First-principles data

| compound | space group | method | V/N [Å³ per atom] |
|---|---|---|---|
| MgSn5Te6 | #12 | r2SCAN | 31.5 |
| NaSrSnBiO6 | F-43m | PBEsol | 13.9 |